{"compound": "P-doped PdGe(001)/Ge(111) interface (P on Ge site)", "system": "incorporated dose: 1.2x10^14 at/cm2", "method": "r²SCAN", "remark": "the Fermi level reaches a band edge; an idealized interface; this method failed its lab check", "change in electron barrier height upon doping [eV]": 0.09}
{"compound": "O interstitial at the Er3Si5/Si interface with Er3Si5(0001) ∥ Si(111)", "system": "incorporated dose: 1.3x10^14 at/cm2", "method": "HSE06", "remark": "another sort of site lies lower; a coarse k-mesh; an idealized interface; the same calculation in r2SCAN failed its lab check", "change in electron barrier height upon doping [eV]": 0.09}
{"compound": "S-doped Ti5Si3(0001)/Si(111) interface (S on Si site)", "system": "incorporated dose: 1.95x10^14 at/cm2", "method": "r²SCAN", "remark": "another sort of site lies lower; a lone dopant may differ; an idealized interface; this method failed its lab check", "change in electron barrier height upon doping [eV]": -0.04}
{"compound": "Pt(001)/GaAs(001) interface with Ge on the Ga site", "system": "incorporated dose: 0.78x10^14 at/cm2", "method": "r²SCAN", "remark": "an idealized interface; this method failed its lab check on Si and Ge", "change in electron barrier height upon doping [eV]": 0.00}
{"compound": "C-doped NiGe(101)/Ge(111) interface (C on Ge site)", "system": "incorporated dose: 0.9x10^14 at/cm2", "method": "r²SCAN", "remark": "another sort of site lies lower; the Fermi level reaches a band edge; an idealized interface; this method failed its lab check", "change in electron barrier height upon doping [eV]": 0.06}
{"compound": "Cl interstitial at the Mo(110)/4H-SiC(0001) interface", "system": "incorporated dose: 1.22x10^14 at/cm2", "method": "HSE06", "remark": "another sort of site lies lower; a coarse k-mesh; an idealized interface; the same calculation in r2SCAN failed its lab check on Si and Ge", "change in electron barrier height upon doping [eV]": -0.40}
{"compound": "interstitial O at the NiGe(001)/Ge(001) interface", "system": "incorporated dose: 1.03x10^14 at/cm2", "method": "r²SCAN", "remark": "another sort of site lies lower; the Fermi level reaches a band edge; an idealized interface; this method failed its lab check", "change in electron barrier height upon doping [eV]": -0.02}
{"compound": "Sb in place of Si at the interface of NiSi(212) on Si(001)", "system": "1.69×10¹⁴ per cm²", "method": "r²SCAN", "remark": "a lone dopant may differ; an idealized interface; this method failed its lab check", "change in electron barrier height upon doping [eV]": -0.17}
{"compound": "Cu_i at the C49-TiSi2(021)/Si(110) interface", "system": "incorporated dose: 1.19x10^14 at/cm2", "method": "r²SCAN", "remark": "another sort of site lies lower; an idealized interface; this method failed its lab check", "change in electron barrier height upon doping [eV]": -0.11}
{"compound": "Cl as an interstitial at the interface of C49-TiSi2(021) on Si(110)", "system": "0.6×10¹⁴ per cm²", "method": "r²SCAN", "remark": "another sort of site lies lower; an idealized interface; this method failed its lab check", "change in electron barrier height upon doping [eV]": -0.04}
{"compound": "boron replacing silicon at the interface of C54 TiSi2(311) on Si(111)", "system": "incorporated dose: 1.3x10^14 at/cm2", "method": "HSE06", "remark": "another sort of site lies lower; a nearly equal site gives another shift; a lone dopant may differ; an idealized interface; the same calculation in r2SCAN failed its lab check", "change in electron barrier height upon doping [eV]": 0.14}
{"compound": "Ga-doped TiSi(010)/Si(110) interface (Ga on Si site)", "system": "incorporated dose: 1.59x10^14 at/cm2", "method": "r²SCAN", "remark": "an idealized interface; this method failed its lab check", "change in electron barrier height upon doping [eV]": 0.11}